Calculations on Mg2HgZnSe4(100) surface (#121) (thickness t = 14.8 Å) with r²SCAN (remark: doubtful: it includes the strain energy of another functional's geometry) yield a surface energy of 0.83 J/m2.

With LDA, we obtain for Ti2GeN(11-20) surface (#166) (thickness t = 7.5 Å) (remark: doubtful: it includes the strain energy of another functional's geometry) a surface energy of 2.21 J/m2.

With EAM (force field), we obtain for Ni2Cu(001) surface (#141) (thickness t = 15.7 Å) a surface energy of 2.84 J/m2.

Calculations on MgTi4N5(010) surface (#71) (thickness t = 4.2 Å) with HSE06 (remark: doubtful: it includes the strain energy of another functional's geometry) yield a surface energy of 1.34 J/m2.

Calculations on TiMn2Ga5(100) surface (#139) (thickness t = 5.7 Å) with MACE-MPA-0 (machine-learned potential) yield a surface energy of 1.27 J/m2.

Calculations on the (101) surface of PbSnSe2 (P4/nmm) (8.0 Å film) with r²SCAN (remark: doubtful: it includes the strain energy of another functional's geometry) yield a surface energy of 0.23 J/m2.

With PBEsol, we obtain for the (11-20) surface of ScHfN (P3m1) (6.4 Å film) a surface energy of 2.05 J/m2.

Calculations on GeO2(100) surface (#62) (thickness t = 9.7 Å) with PBEsol+D3 (remark: doubtful: it includes the strain energy of another functional's geometry) yield a surface energy of 1.27 J/m2.

Calculations on MnAu3(0001) surface (#194) (thickness t = 7.0 Å) with PBEsol (remark: not the ground state) yield a surface energy of 1.10 J/m2.

With HSE06, we obtain for TaMoSi(010) surface (#46) (thickness t = 12.0 Å) (remark: doubtful: it includes the strain energy of another functional's geometry) a surface energy of 3.22 J/m2.

Calculations on TiTaMo2(001) surface (#63) (thickness t = 9.0 Å) with LDA (remark: doubtful: it includes the strain energy of another functional's geometry) yield a surface energy of 2.67 J/m2.

With SevenNet-0 (machine-learned potential), we obtain for Au3Zn(11-20) surface (#187) (thickness t = 8.7 Å) a surface energy of 0.71 J/m2.

With LDA, we obtain for Mg2Si(010) surface (#62) (thickness t = 10.4 Å) (remark: doubtful: it includes the strain energy of another functional's geometry) a surface energy of 1.03 J/m2.

With HSE06, we obtain for Sc2TeSe(11-20) surface (#194) (thickness t = 9.7 Å) (remark: doubtful: it includes the strain energy of another functional's geometry) a surface energy of 0.83 J/m2.

Calculations on RbBa2TaO5(100) surface (#71) (thickness t = 8.1 Å) with MACE-MPA-0+D3(BJ) (machine-learned potential) yield a surface energy of 0.72 J/m2.

With r²SCAN, we obtain for the (010) surface of Hg2Zn3Te5 (Cm) (6.6 Å film) a surface energy of 0.25 J/m2.